Calculations on BaIn2Te4 (P4/nbm) with PET-OMat-S (machine-learned potential) yield a bulk modulus B of 18 GPa.

Calculations on LaNi4B (P6/mmm) with r²SCAN+SOC yield a density of electronic states g(E) within roughly 0.4 eV on either side of the Fermi level of 0.552 states/eV per atom.

With WC, we obtain for a zinc dopant on a gallium site (Zn_Ga) (2-fold site) in FeGa5 (I4/mcm) (1 in 20) (remark: doubtful) a net μ_spin per cell of 2.755 μB.

With MS1, we obtain for a zinc dopant on an aluminum site (Zn_Al) (site 5 of 5) in Ni2Al9 (P2_1/c) (1 in 36) (remark: doubtful: it includes the strain energy of another functional's geometry) a ΔE_sub of 0.2 eV.

Calculations on TiFeSi(010) (Pnma) (7.7 Å film) with DFT-PBEsol yield a mean nearest-neighbor separation of 2.324 Å, a slab thickness d between the centres of the outermost atoms of 6.133 Å and a separation of the closest pair of atoms of 2.244 Å.

With DFT-r2SCAN, we obtain for Ti2Sn(001) (I4/mmm) (13.5 Å film) a workfunction of 3.6 eV.

Calculations on a neutral copper-site vacancy (V_Cu) in MgCuIn4 (I4/mcm) (24-atom cell, from the pure elements) with rev-vdW-DF2 (remark: doubtful: it includes the strain energy of another functional's geometry) yield a formation energy of 0.4 eV.

With DFT (LDA), we obtain for Mo2CoRh3Cu2 (C222) (remark: doubtful: it includes the strain energy of another functional's geometry) a ΔH_f of -0.1 eV per atom.

With HISS, we obtain for Sc3Pd2In3(10-10) (P-62m) (6.4 Å film) (remark: doubtful: it includes the strain energy of another functional's geometry) a surface energy per unit area of 1.6 J m⁻².

With DFT-PBEsol, we obtain for ordered Cd0.5Hg0.5S0.5Se0.5(100) (Pmn2_1) (6.3 Å film) an electron affinity of 4.3 eV.

Calculations on Ta substituting for Ti in Ti2FePt (P4/mmm) (1 in 16) with SCAN+rVV10 (remark: doubtful: it includes the strain energy of another functional's geometry) yield a ΔE_sub of 0.7 eV.

Calculations on Y6CoSn2 (P31m) with HSE12s (remark: doubtful: the average over energy may be far from the value at the Fermi level itself, and can even change the other way) yield a density of electronic states g(E) within roughly 0.4 eV on either side of the Fermi level of 0.966 states/eV per atom.